First-principles data

O3SbY (R3m, no. 160) was studied in DFT (PBEsol), where its isotropic aggregate V_S equals 2.206 km/s and its elastic Debye temperature θ_D equals 284.5 K.

Ca2S2Se2Sn (Pbam, no. 55) was studied in SevenNet-0 (machine-learned potential), where its isotropic aggregate V_S equals 2.040 km/s and its elastic Debye temperature θ_D equals 229.4 K.

CsScTe2 (C2/c, no. 15) was studied in DFT (PBEsol), where its isotropic aggregate V_S equals 1.095 km/s and its elastic Debye temperature θ_D equals 103.7 K.

Within PBEsol+U, GaO4V (Cmcm, no. 63) is found to have an isotropic aggregate V_S of 3.624 km/s and an elastic Debye temperature θ_D of 531.2 K.

SnPbTi2O6 (I4mm) was studied in vdW-DF2, where its isotropic aggregate V_S equals 2.508 km/s and its elastic Debye temperature θ_D equals 337.7 K.

Cs2SnTe4Zn2 (C2/m, no. 12) was studied in DFT (PBEsol), where its isotropic aggregate V_S equals 1.580 km/s and its elastic Debye temperature θ_D equals 160.3 K.

Within DFT (PBEsol), Ba4N2S2Sr (C2/m, no. 12) is found to have an isotropic aggregate V_S of 1.815 km/s and an elastic Debye temperature θ_D of 199.7 K.

Br4Cu2KLi (I222, no. 23) was studied in DFT (PBEsol), where its isotropic aggregate V_S equals 1.211 km/s and its elastic Debye temperature θ_D equals 134.7 K.

Sr6Te2S3Se (C2) was studied in PET-OMAD-S (machine-learned potential), where its isotropic aggregate V_S equals 2.480 km/s and its elastic Debye temperature θ_D equals 262.6 K.

Within PET-OMAD-S (machine-learned potential), CsRbAlGaS4 (C2) is found to have an isotropic aggregate V_S of 1.560 km/s and an elastic Debye temperature θ_D of 168.4 K.

Au2CaSb2Sr3 (P-4m2, no. 115) was studied in PET-OMAD-S (machine-learned potential), where its isotropic aggregate V_S equals 1.859 km/s and its elastic Debye temperature θ_D equals 202.4 K.

W2IrNi (Pmm2) was studied in HSE06 hybrid DFT, where its isotropic aggregate V_S equals 2.845 km/s and its elastic Debye temperature θ_D equals 393.0 K.

Within DFT (PBEsol), CaIn2Te4 (Cccm) is found to have an isotropic aggregate V_S of 1.578 km/s and an elastic Debye temperature θ_D of 163.5 K.

Within DFT-LDA, AsBa2O6Sb (Fm-3m, no. 225) is found to have an isotropic aggregate V_S of 3.380 km/s and an elastic Debye temperature θ_D of 470.6 K.

ordered Hf0.25Zr0.75O2 (P2/m, no. 10) was studied in DFT (PBEsol), where its isotropic aggregate V_S equals 3.902 km/s and its elastic Debye temperature θ_D equals 557.1 K.

Within PET-MAD-S 1.6 (machine-learned potential), CsRbSb2STe3 (P1) is found to have an isotropic aggregate V_S of 0.996 km/s and an elastic Debye temperature θ_D of 94.79 K.